Formula	Symmetry	Case	Method	Remark	Isotropic hyperfine interaction with the oxygen-17 nucleus [MHz]	Axial component of the ¹⁷O hyperfine tensor, (A∥ − A_iso)/2 [MHz]	¹⁷O quadrupole coupling constant [MHz]	Asymmetry of the EFG tensor	Integrated spin magnetization in the atom's Voronoi volume [electrons]	s-orbital spin population in the atom's PAW sphere [electrons]
monoclinic HfO2	P21/c	S on O's site next to Sn on Hf's site, charge +1, spin 1/2, on the O site with 3 Hf at a mean 2.08 Å, about C1 symmetry, nucleus: O with 3 Hf at 2.08 to 2.14 Å, 2.97 Å from the atom with the most spin	HSE06	this charge is never the stable one	-7.00	-4.67	1.93	0.52	0.030	0.001